First-principles data

With TASK, we obtain for C18H8N4O2 (P21/c) (at p = 2 GPa) a calculated bandgap energy of 1.4 eV. With PBEsol, we obtain for CuNi2AuIn2 (Cmmm) ([001] axis strained uniaxially by -1.5%) a calculated bandgap energy of 0.0 eV. Calculations on BaMnOsO6 (P312) ((0001) in-plane biaxial strain of -4.5%, no out-of-plane cell relaxation) with HSE06 (remark: doubtful) yield a calculated bandgap energy of 0.0 eV. With PBEsol, we obtain for Ga4C3 (R-3m) a calculated bandgap energy of 0.2 eV. With DD-r2SCANH, we obtain for K2PdHg2Cl8 (C2/m) a calculated bandgap energy of 4.5 eV. With PBEsol, we obtain for TaTiW4 (C2/m) ([010] axis strained uniaxially by +1.6%) a calculated bandgap energy of 0.0 eV. Calculations on MgAuAg (I4mm) with HSE06 yield a calculated bandgap energy of 0.0 eV. With HSE06, we obtain for GaIn5N3Sb3 (Pmm2) a calculated bandgap energy of 0.0 eV. With r²SCAN, we obtain for Mg2Zn3Se4Te (Imm2) a calculated bandgap energy of 1.8 eV. Calculations on C6H4Br2O2S (Pc) (+2% biaxial strain parallel to (001)) with r2SCAN+D3(BJ)-ATM yield a calculated bandgap energy of 3.2 eV. With HSE06+D3(BJ), we obtain for C2H10N2O5 (P21212) (at p = 4 GPa) a calculated bandgap energy of 5.0 eV. Calculations on Zn6SSeTe4 (Cm) with evGW0@PBEsol yield a calculated bandgap energy of 2.1 eV. With HSE06, we obtain for GeC (R3m) a calculated bandgap energy of 2.9 eV. Calculations on NbMo2Se4Te2 (P-6m2) (-0.8% uniaxial strain along [11-20]) with PBEsol+DMFT yield a calculated bandgap energy of 0.0 eV. Calculations on CuNbO3 (C2/m) ([001] axis strained uniaxially by +1%) with LDA yield a calculated bandgap energy of 1.1 eV. Experimentally, unstrained CuNbO3 (C2/m) has a band gap of 2.0 eV (approximate value). Calculations on Ga3Al3P4N2 (P3m1) (-1.2% biaxial strain parallel to (11-20)) with PBEsol yield a calculated bandgap energy of 0.0 eV.